{"compound": "LiTiV2O6", "space_group": "Cm", "method": "DFT (r2SCAN)", "magnetic moment [μB per atom]": 0.30}
{"compound": "Rb2HgCrF6", "space_group": "Fm-3m", "method": "DFT (r2SCAN)", "magnetic moment [μB per atom]": 0.25}